Calculations on the reaction [C2H3O2]* + HfCpCl3 → Cl* + [C2H3O2]Hf(C5H5)Cl2* (HfCpCl3 = trichloro(cyclopentadienyl)hafnium) at a full inhibitor layer of acetic acid (bound by AcOH → C2H3O2* + ½ H2; 7.4 per nm²), less one molecule per cell, on clean tungsten (110) surface (1.48 nm² surface unit cell) with r²SCAN+rVV10 (remark: an unconfirmed saddle) yield a q_Bader of the reacting W atom at the transition state of 0.32 e, a q_Bader of the reacting O atom at the transition state of -1.27 e, a q_Bader of the reacting Hf atom at the transition state of 2.42 e and a q_Bader of the reacting Cl atom at the transition state of -0.65 e.